Formula & Symmetry & Case & Functional & Remark & Result \\
\hline
non-crystalline InGaZnO$_{4}$ & - & O atom (bonded to 2 In and 1 Zn; 3.87 Å from the defect) at an O vacancy (charge 0; the missing O was bonded to 2 Ga and 1 Zn; nearest metals Ga at 1.6 Å, Zn at 1.6 Å, Ga at 1.7 Å, Zn at 3.1 Å and In at 3.3 Å) & LAK on r²SCAN geometries & such values missed their lab check; a learned potential made the glass & quadrupole coupling C_Q of ¹⁷O 3.56 MHz \\
bare NiSi(010), in the setting Pnma, whose b is the shortest axis & - & reaction Ru(tmm)(CO)3 → Ru(tmm)(CO)2* + CO* (Ru(tmm)(CO)3 = tricarbonyl(trimethylenemethane)ruthenium) at a full inhibitor layer of (dimethylamino)trimethylsilane (bound by SiMe3(NMe2) → SiC5H14N* + ½ H2; 0.9 per nm²), 1.13 nm² cell, gas at 10 Pa & transition-state theory on rev-vdW-DF2//r²SCAN+rVV10 & not checked against measurements; the product can fall back, so it assumes a further step that takes 1 s; the slab has a lower form; with estimated vibrations & log10 of the net rate per site in s⁻¹, ignoring competing reactions (150 °C) 3.4; log10 of the net rate per site in s⁻¹, ignoring competing reactions (250 °C) -0.1; log10 of the net rate per site in s⁻¹, ignoring competing reactions (350 °C) -2.6 \\
tetragonal BaTiO3 & P4mm & Cr on Ba's site, with the pure elements as reservoirs & r²SCAN with HSE06 band edges & the perfect host is probably unstable at 0 K; not checked against measurements & formation energy with Fermi level in mid gap 3.31 eV; most stable charge with Fermi level in mid gap 3 e \\
cubic BAs & F-43m, #216 & Ru$_{B}$, [defect] = 1×10²⁰ cm⁻³, q = +1, ignoring scattering from mobile carriers & HSE06 (partly with r²SCAN force constants) + T-matrix and Boltzmann transport & the same calculation in r2SCAN missed its lab check on dopants that give free carriers; from a small supercell, whose images affect the defect strongly & mean phonon-defect scattering rate (1.5 THz) 0.66 ns⁻¹; mean phonon-defect scattering rate (2 THz) 3.5 ns⁻¹; mean phonon-defect scattering rate (3 THz) 290 ns⁻¹; mean phonon-defect scattering rate (4 THz) 56 ns⁻¹; mean phonon-defect scattering rate (6 THz) 61 ns⁻¹; mean phonon-defect scattering rate (8 THz) 31 ns⁻¹ \\
the reaction Mo(PF3)5* → Mo(PF3)4* + PF3* on Mo(110) & - & - & harmonic transition-state theory on rev-vdW-DF2 & this method missed its lab check on barriers; only an estimate, as no saddle converged; a reactant or product has no intact minimum & log10 of the backward rate constant in s⁻¹ (300 °C, per site at unit coverages) 2.4 \\
potassium copper arsenide KCu$_{4}$As$_{2}$ & R-3m, #166 & at the r2SCAN equilibrium geometry & HSE06 + Boltzmann transport with a constant mean free path & the same calculation in r2SCAN missed its lab check; the mean Hall coefficient's sign depends on the scattering that is assumed; so anisotropic that a polycrystal's value can lie far from the mean; numerically unsure, as it hardly conducts in one direction & apparent carrier density from the size of the mean Hall coefficient at 295 K 0.607 ×10²² cm⁻³ \\
pristine W(110) & - & full inhibitor layer of acetylacetone (enol) (bound by Hacac → C5H7O2* + ½ H2), 1.48 nm² periodic slab, molecular surface concentration 2.7 nm⁻² & r²SCAN+rVV10 & this form may be reached only by further steps & work function 3.41 eV \\
non-crystalline In–Ga–Zn oxide with [In]:[Ga]:[Zn] = 4:2:3 & - & In atom (bonded to 5 O; 3.77 Å from the defect) at interstitial H (charge -1; as a hydroxyl; nearest metals In at 2.6 Å, In at 2.7 Å, In at 3.0 Å, Zn at 3.0 Å and In at 3.2 Å) & LAK on r²SCAN geometries & such values missed their lab check, which had only other elements; a learned potential made the glass; metals trap two of the electrons, and in HSE06 such forms are almost never as stable as charge +1 & quadrupole coupling C_Q of ¹¹⁵In 121 MHz \\